[r2SCAN+rVV10] amorphous Al₂O₃ film surface with an areal OH density of 7.2/nm², reaction Zr(NMe2)4 → Zr(NMe2)3* + NMe2* (Zr(NMe2)4 = tetrakis(dimethylamido)zirconium), A = 1.11 nm² per cell (remark: crowded by its periodic images; one patch of a glass that a learned potential made; other bonds change too; the saddle may be that of another motion; the slab has a lower form): Zr–O separation at the saddle point for the bond that forms = 2.27 Å, N–Al separation at the saddle point for the bond that forms = 1.85 Å, dTS(Zr–N) of the bond cleaved in the reaction = 3.60 Å, lower bound on the saddle-point imaginary frequency = 31 cm-1
[r2SCAN+rVV10] bare (1̄11) surface of monoclinic HfO₂, reaction ZrCl4 → ZrCl3* + Cl* (dissociative adsorption), A = 1.31 nm² per surface cell: R(Zr-O) in the transition-state geometry, new bond = 1.94 Å, R(Cl-Hf) in the transition-state geometry, new bond = 2.59 Å, TS bond length of the Zr–Cl bond that is cleaved = 3.48 Å, minimum possible magnitude of the imaginary frequency at the saddle point = 90 cm-1
[r2SCAN+rVV10] α-cristobalite SiO2(101) with 4.9 single silanols per nm², etch step (*O)2ZrF2 + H2O(g) → (*O)ZrF2(OH)···*OH (H2O adding across the Zr-O back bond; once the site has reacted with 1 HF; Zr in place of the reacting Si atom; the site also has a dative bond to *OH), 1.63 nm² cell: Zr-O distance at the transition state (a bond that the reaction forms) = 2.09 Å, O-H distance at the transition state (a bond that the reaction forms) = 1.11 Å, scissile O–H bond length in the transition structure = 1.35 Å, lower limit on the imaginary-mode frequency νi at the saddle point = 447 cm-1